r2SCAN with half a core hole gives an O atom (neighbours Ga at 1.77 Å (which has 3 O), Ga at 1.83 Å (4 O), Zn at 2.08 Å (5 O); 3.12 Å from the defect) at an O vacancy (charge +2; the missing O was bonded to 1 In, 1 Ga and 1 Zn; nearest metals In at 2.1 Å, Ga at 2.4 Å, Zn at 2.7 Å, Ga at 3.6 Å and Ga at 3.7 Å) in amorphous InGaZnO4 (cooled at 3 K/ps) (1 eV broadening, energy scale calibrated to ZnO's measured peak) (remark: such values missed their lab check; a learned potential made the glass; includes a lasting rearrangement of the glass) an O K-edge absorption threshold (taken at a cross-section of 0.25 Mb) of 531.44 eV, an O K-edge XAS centroid (528–548 eV) of 539.18 eV, an O K-edge NEXAFS peak position (1st of 3) of 537.9 eV, an energy of the 2nd of 3 peaks in the O K-edge XANES of 543.2 eV and an energy of the 3rd of 3 peaks in the O K-edge XAS spectrum of 545.4 eV.
r2SCAN + T-matrix and Boltzmann transport predicts that interstitial Cu in MgO (Fm-3m) (charge +2, 1 unpaired electron, no free-carrier scattering) (remark: this method missed its lab check on dopants that give free carriers; the defect's scattering is probably a little low; leaves out scattering by the defect's spin or reorientation; may not be converged in the phonon mesh) has a n_defect for a 10% reduction in κL at 300 K of 9.2e+18 cm^-3 and a n_defect for a 50% reduction in κL at 300 K of 1.3e+20 cm^-3.
r2SCAN-D4/SMD//B3LYP-D4 gives the wet-etch reaction in which aqueous HF2⁻ breaks the Si-Si bond of silicon modeled as a Si(SiH3)(OH)2-SiH3 cluster (4 further explicit waters, etchant at 1 mol/L, associative path) (remark: this method missed its lab check; in ωB97M-V/SMD it lies below a neighboring minimum, so is no barrier from that side) a Gibbs free energy of the fourth transition state (3 H transfers) relative to the separated reactants at 25 °C of 15.8 kJ mol⁻¹.
DFT (r2SCAN) gives an O atom (bonded to 1 Ga and 3 Zn at 1.88 to 2.08 Å) in a-In–Ga–Zn–O with cation ratio In:Ga:Zn = 1:1:2 (defect-free, quenched sample 8) (remark: such values missed their lab check; a learned potential made the glass) a C_Q(¹⁷O) of -4.23 MHz and a ηQ of 0.41.
DFT (r2SCAN) predicts that a Zn atom (bonded to 4 O; 3.08 Å from the defect) at interstitial H (charge -1; as a hydroxyl; nearest metals Zn at 2.4 Å, Zn at 2.5 Å, Zn at 2.5 Å, Zn at 2.8 Å and Zn at 3.1 Å) in Ga-Zn-O in the amorphous phase (Ga:Zn at. ratio 1:5) (remark: not checked against measurements; a learned potential made the glass; it may ionize in a larger cell; metals trap two of the electrons, and in HSE06 such forms are almost never as stable as charge +1; without the cell's charged background, about 0.2 eV higher per unit of positive charge; with the core hole its sign may differ) has a Zn 1s BE shift (initial state only) vs. mean Zn BE of the defect-free film of -0.31 eV and an initial-state Zn 1s core-level binding energy shift relative to the same atom in the defect-free structure of -0.13 eV.
r2SCAN+rVV10 predicts that the band of the skeletal bend at Mo bonded to Cl and three O (one mode per cell) at the reacting site after the step O-H* + MoO2Cl2 → O-MoO2Cl* + HCl on Si0.5Ge0.5(100), with OH on each dimer's Si and H on its Ge, on alternate sides of the row (1.2 nm² cell) (remark: not checked against measurements; one random arrangement of the alloy; the product may have lower forms) has a per-cell infrared absorption intensity for light polarized normal to the surface of 0.1 km/mol.
DFT (r2SCAN) gives P on the Si site at the (114)[1-10] symmetric tilt grain boundary in C11b MoSi2 (substituting for Si 1.6 Å from the boundary plane, one solute atom per 0.81 nm²) (remark: not checked against measurements) an E_seg vs. substitutional solute in bulk MoSi2 (E_seg < 0: segregation favored) of -0.15 eV.
PBEsol + Kubo-Greenwood gives Sn randomly substituted for Ir in Ir (Fm-3m) (12.0 per 100 lattice sites, atoms at rest, averaged over directions) a residual electrical resistivity of 57.3 uOhm cm and a residual electrical resistivity normalized by defect concentration of 4.8 μΩ cm per % of sites.
DFT (r2SCAN) gives the Br interstitial in WC (P-6m2) (most stable site, Br takes a site of C and pushes that atom out, Br next to 6 W and 9 C, host C displaced off the lattice sites, Br taken from HBr with release of H2) (remark: not checked against measurements; the small cell strains the interstitial, raising its energy) a dissolution energy neglecting zero-point vibrations of 11.38 eV and a ZPE-corrected solution energy of 11.41 eV.
HISS gives N on O's site in amorphous Ga-Zn oxide (Ga:Zn = 2:1) (mean over sites) (remark: a learned potential made the glass; not checked against measurements, and a related check on crystals missed; a single hole may be bound too weakly) a correlation energy U of 0.38 eV.
DD-r2SCAN predicts that an Al-on-C substitution in 4H-SiC (on the quasi-cubic site of C, net spin 1 μB at charge +2 and 2 μB at charge +1, in a metastable form at charge +1) (remark: the same atoms are lower as another defect; the spin is unsure; such values missed their lab check) has an emission FWHM at 0 K for electron capture in charge state +2 of 0.36 eV.
rev-vdW-DF2 gives NH3* dissociation to NH2* + H* on N(CH3)2/Mo(321) with 3.6 N(CH3)2 species/nm² (1.11 nm² cell) (remark: this method missed its lab check on clean surfaces' barriers) an Ea from the adsorbed reactant of 0.60 eV, a reverse reaction barrier with respect to separately adsorbed products of 1.95 eV and a ΔETS relative to the clean surface (gas-phase reference for both) of 0.45 eV.
r2SCAN+rVV10 predicts that the reaction Cu(py)* + pyridine(g) → Cu(py)2* (py = pyridine) at a top Cu atom (originally bonded to 3 Br) on CuBr(110) (1.78 nm² cell) (remark: not checked against measurements; the whole slab distorted, so it may not be the real surface) has an energy of reaction for ligand uptake of -0.91 eV.
DFT (r2SCAN) gives interstitial Rh diffusion in MoN (Pnma) (axes b < c < a) a Bader charge on Rh in the most stable configuration of 0.12 e, a m_Rh, lowest-energy state of 0 μ_B, a defect relaxation volume in the ground state of 20.3 Å³, a shortest Rh-N distance in the lowest-energy state of 1.91 Å and a shortest Rh-Mo distance in the lowest-energy state of 2.42 Å.
r2SCAN-D4/SMD//B3LYP-D4 gives aqueous-phase scission of the yttrium–oxygen bond in Y(OH)2(H2O)-OY(OH)2(H2O) (a molecular model for Y2O3) by H2O2 (whose oxygen–oxygen bond stays intact) (3 further explicit waters, etchant at 1 mol/L, a path on which the metal first binds the new group) (remark: this method missed its lab check; the metal has fewer neighbors than in many solids, so may react far more easily than its film; the metal may hold too few waters; ωB97M-V's barriers on metals are below measured ones; forms with a further bridge, which can be much lower, were left out) an effective activation Gibbs energy at 25 °C (maximum rise above the lowest preceding minimum, reactants and off-path minima included) of 42.8 kJ mol⁻¹ and a log10 k (Eyring, per bond, k in s⁻¹, 25 °C, 1 M etchant) of 5.3.
RPBE//r2SCAN+rVV10 predicts that the reaction RuCp2 → Ru(C5H5)* + C5H5* (dissociative adsorption) on clean Rh(111) (0.99 nm² cell) (remark: r2SCAN+rVV10 missed its lab check on barriers; a barrierless path may exist; a higher saddle may lie on the way; a lower path may exist; crowded by its periodic images; its electronic state is in doubt; r2SCAN+rVV10's magnetism here may be an artefact; the saddle covers only a later part of the step; the saddle covers only part of the step; the saddle may be that of another motion) has a reverse activation barrier Ea(rev) of 0.93 eV.